Task: estimate the r2SCAN meta-GGA result for HfTi2Nb6P [Cmcm].
Answer: formation energy -0.34 eV atom⁻¹

Q: What does r2SCAN meta-GGA give for Na3Ag2Cu(CN)6 [C2/m]?
A: The formation energy is -0.03 eV atom⁻¹.

Q: What does HSEsol give for Li2CdSnS4 [I-4]?
A: The formation energy is -0.96 eV atom⁻¹.

Q: What does r2SCAN+U give for KMnCl4 [Aea2]?
A: The formation energy is -1.55 eV atom⁻¹.

Task: estimate the r2SCAN+D4 result for PNH3Br3 [P-1].
Answer: formation energy -0.37 eV atom⁻¹

Task: estimate the r2SCAN meta-GGA result for Sr2LuBiO6 [P21/c].
Answer: formation energy -2.67 eV atom⁻¹

Q: What does r2SCAN meta-GGA give for YMnGe [P4/nmm]?
A: The formation energy is -0.72 eV atom⁻¹.

Task: estimate the r2SCAN+rVV10 result for Ba3Ca3SnBi2 [P-62m].
Answer: formation energy -0.93 eV atom⁻¹

Q: What does r2SCAN meta-GGA give for Ca6MgHg2 [I4/mcm]?
A: The formation energy is -0.29 eV atom⁻¹.

Task: estimate the r2SCAN meta-GGA result for PtAuF6 [P-1].
Answer: formation energy -1.31 eV atom⁻¹

Task: estimate the r2SCAN meta-GGA result for full-Heusler Rh2MnGe.
Answer: formation energy -0.59 eV atom⁻¹

Task: estimate the DFT (PBE) result for Ba2BiNbO6 [R3] (NM calculation).
Answer: formation energy -2.46 eV atom⁻¹